DFT results

We ran HSEsol on the (100) face of ZrGeO4 (zirconium germanate) in I-4m2, No. 119 (7.7 Å thick film) and found that its electron affinity (EA) is 3.62 eV. When the (11-20) surface of In4AlSb5 in R3m (6.8 Å film) is calculated with DFT (PBEsol), the electron affinity (EA) is 4.57 eV. When a two-dimensional (2D) nanosheet of BiBr3 (bismuth bromide) in C2/m, No. 12 (1L) is calculated with DFT-LDA, the electron affinity (EA) is 4.23 eV. When the (010) face of InI (indium(I) iodide) in Cmcm, No. 63 (18.6 Å thick film) is calculated with SCAN, the electron affinity (EA) is 3.14 eV. We ran revPBE+D3(BJ) on a (11-20) surface slab of ordered Mg0.5Zn0.5Se (t ≈ 10 Å, outermost Se atoms replaced with Te) and found that its electron affinity (EA) is 3.25 eV. When the (110) surface of rock-salt CsCl in Fm-3m (4.9 Å film) is calculated with DFT-LDA, the electron affinity (EA) is 1.48 eV. In the lab, ZnS (phase not stated) shows an electron affinity of 3.82 eV (300 K). We ran WC on a hexagonal zinc sulfide(11-20) slab (3.8 Å thick film) and found that its electron affinity (EA) is 3.10 eV. When an ordered Sn0.25Si0.25Ge0.5(110) slab in I-42d, No. 122 (4.1 Å layer with hydrogen surface passivation) is calculated with HSE06@PBE, the electron affinity (EA) is 2.77 eV. When a two-dimensional (2D) nanosheet of MoSeTe in Pmn2_1, No. 31 (1L) is calculated with r2SCAN+D3(BJ) (remark: doubtful), the electron affinity (EA) is 4.92 eV. In experiments on the (10-10) surface of ZnO (P63mc), the electron affinity is 4.6 eV (single crystal, (10-10) face, sputtered and annealed, extrapolated to time zero after annealing, ARUPS). We ran LDA+U on the (10-10) face of ZnO (zinc oxide) (8.4 Å thick film) and found that its electron affinity (EA) is 5.09 eV. We ran PW91 on an InGaPAs(11-20) slab in P3m1, No. 156 (4.1 Å thick film) and found that its electron affinity (EA) is 3.57 eV. We ran WC on a Ga2Al2P3As(010) slab in Cm, No. 8 (9.8 Å thick film) and found that its electron affinity (EA) is 3.87 eV.